Computed values

When AgRhS2 (R3m) is calculated with r2SCAN+rVV10, the magnetic moment is 0.0 μB per atom.
When YCo4Sn2GeSb9 (P1) is calculated with r2SCAN+rVV10, the magnetic moment is 0.0 μB per atom.
We ran r2SCAN+U on AlCrV2O8 (C2/m) and found that its magnetic moment is 0.0 μB per atom.
We ran DFT-r2SCAN on CsMo3Te3 (P63/m) and found that its magnetic moment is 0.0 μB per atom.
We ran r2SCANh on Li3Ta3OSeSF12 (P4/n) and found that its magnetic moment is 0.0 μB per atom.
We ran DFT-r2SCAN on Nb5S4 (I4/m) and found that its magnetic moment is 0.0 μB per atom.
When TaBeAl (P63/mmc) is calculated with DFT-r2SCAN, the magnetic moment is 0.0 μB per atom.
When LiYSnTe3 (Imm2) is calculated with r2SCAN+rVV10, the magnetic moment is 0.0 μB per atom.
We ran DFT-r2SCAN on Li2BeBCN (P-6m2) and found that its magnetic moment is 0.0 μB per atom.
When NaMnTe2 (Pc) is calculated with DFT-r2SCAN, the magnetic moment is 0.0 μB per atom.
When TlPb2InSe4 (C2/m) is calculated with DFT-r2SCAN, the magnetic moment is 0.0 μB per atom.
When RbFeO2 (P212121) is calculated with r2SCAN+U, the magnetic moment is 0.0 μB per atom.